First-principles data

Crystal, Case, Method, Remark, Result
"freestanding Hf0.5Zr0.5O2 membrane with (111) faces and 2 cation layers, derived from the centrosymmetric Pbcn polymorph", "4.9 x 5.7 x 5.2 Å reference cell for hkl, interleaved Hf and Zr planes, uncovered surfaces", one-shot HSE06 on r²SCAN+rVV10 orbitals and geometries, not checked against measurements; it may have no barrier to the lower form; only metastable; the k-mesh can miss a band edge, ionization energy of the surface with the higher vacuum level 7.89 eV; ionization potential (IP) at the face with the lower vacuum level 7.67 eV; χ (face with higher E_vac) 2.43 eV; electron affinity (EA) on the lower-vacuum-level side 2.22 eV
Pca2_1 HfO2 (101) slab in vacuum (8 cation layers), "bulk P along [001], H2O surface density of 5 per 36 Å² on each of the two faces", r²SCAN+rVV10, the same calculation in HSE06 missed its lab check; some molecules are loosely bound and turn easily; sensitive to the arrangement of H; the k-mesh can miss a band edge, IE from the bulk valence band edge (P⁺ face) 4.49 eV